DFT results

Calculations on monoclinic MoWRe₂S₄Te₄ [Cm] with HSE06+D3(BJ) yield a calculated bandgap energy of 0.0 eV. Calculations on rhombohedral Sn₂BiSbSe₆ [R3] with PET-OMAD-S+D3(BJ) (machine-learned potential) yield an enthalpy of formation of -0.3 eV/atom. With PET-OMat-S (machine-learned potential), we obtain for the (101) surface plane of tetragonal ThAsS [P4/nmm] (7.2 Å thick) a γ_surf of 0.8 J/m2. Calculations on a (100)-oriented slab of Rb₂NbO₃F (thickness: approx. 10 Å) with r2SCAN meta-GGA yield an ionization potential (IP) of 3.7 eV.